Simulation summary

Zn7Al (Fm-3m)
functional: DFT (r2SCAN)
density of electronic states g(E) within roughly 0.4 eV on either side of the Fermi level: 0.293 states/eV per atom

AuInSb (P3m1)
functional: DFT (LDA)
density of electronic states g(E) within roughly 0.2 eV on either side of the Fermi level: 0.534 states/eV per atom
average Fermi velocity: 9.864 10⁵ m/s

Hf4Sb2AsP (P-3m1), (11-20) surface plane, thickness t = 7.6 Å
functional: hybrid DFT (HSE06)
E_vac − EF: 4.12 eV

Ta2WMo5N8 (P3m1), molybdenum-site vanadium (site 4 of 5), 6.67% V doping
functional: hybrid DFT (HSE06)
density of electronic states g(E) within roughly 0.4 eV on either side of the Fermi level: 0.276 states/eV per atom

La2ZnGa2 (C2/m)
functional: SevenNet-0 (machine-learned potential)
remark: without LO-TO splitting
highest-frequency Γ mode without LO–TO splitting: 166 cm-1

ScHfIrPd (F-43m), (110) surface plane, thickness t = 9.2 Å
functional: MVS
E_vac − EF: 3.94 eV

CdHg2SeTe2 (Imm2), neutral native tellurium interstitial, cell size N_atoms = 30
functional: AM05
computed energy of the lowest unoccupied state relative to the highest occupied state: 0.079 eV

ordered ZnS0.125Te0.875 (R3m), neutral tellurium vacancy (site 4 of 7), 48-atom supercell, referenced to the pure elements
functional: DFT (r2SCAN)
remark: doubtful: the cells may differ in a second way, such as a distortion that only some of them made, so their differences needn't come from the stated change
E_f: 3.54 eV

YSi3 (I4/mmm)
functional: hybrid DFT (HSE06)
density of electronic states g(E) within roughly 0.4 eV on either side of the Fermi level: 0.313 states/eV per atom

La4PtSeTe2 (Imma)
functional: DFT (r2SCAN)
enthalpy of formation: -1.78 eV atom⁻¹

thallous fluoride (Pmmn), (010) surface plane, thickness t = 17.8 Å
functional: DFT (r2SCAN)
ionization energy: 5.50 eV

Y4AlSe2 (P2_1/m)
functional: DFT (r2SCAN)
density of electronic states g(E) within roughly 0.4 eV on either side of the Fermi level: 0.644 states/eV per atom